Q: What does HSE06 on r²SCAN geometries give for an O atom (bonded to 2 In, 1 Ga and 1 Zn; 3.29 Å from the defect) at interstitial H (charge -1; as a hydroxyl; nearest metals Zn at 2.5 Å, In at 2.7 Å, Ga at 2.9 Å, In at 3.0 Å and In at 3.0 Å) in amorphous InGaZnO4 cooled from the melt at 270 K/ps (remark: such values missed their lab check; a learned potential made the glass; it may ionize in a larger cell; metals trap two of the electrons, and in HSE06 such forms are almost never as stable as charge +1)?
A: The C_Q(¹⁷O) is -2.58 MHz.